Calculations on NiMn$_{7}$O$_{12}$ (space group C2/c, no. 15) with r2SCAN+U yield a largest atomic moment of 3.41 μB, a magnetisation of 1.40 T and a lead of parallel spins over the best other order of -6 meV per magnetic atom.